Simulation summary

With DFT (LDA), we obtain for a Pb4 Se4 Sn1 Te1(010) slab in Cm, no. 8 (6.5 Å thick film) (remark: doubtful: it includes the strain energy of another functional's geometry) a surface formation energy of 0.6 J m⁻².